CH3NC adsorbed on Al/Ir-terminated IrAl(110)
functional: rev-vdW-DF2
shortest C–Ir bond length between adsorbate and surface: 1.91 angstrom
longest intra-adsorbate C-N bond length: 1.41 angstrom
adsorbate C–H bond length: 1.10 angstrom

Ir(C2H4)2Cp adsorbed on Ir(111)
functional: rev-vdW-DF2
shortest C–Ir bond length between adsorbate and surface: 2.12 angstrom
longest intra-adsorbate Ir-C bond length: 2.33 angstrom
longest C-C bond length in the adsorbate: 1.46 angstrom
adsorbate Ir–H bond length: 1.82 angstrom
adsorbate C–H bond length: 1.24 angstrom